orthorhombic Fr4RbBr5 (Immm), (010)-oriented surface, 10.9 Å thick layer by DFT-HSE06 -> E_vac − E_VBM 6.33 eV
TiSn4S5Se5, neutral vacancy on the selenium sublattice (site 1 of 5) in a sheet, 30-atom cell, μi = μi(pure element) by PET-OMat-S (machine-learned potential) -> E_form 1.17 eV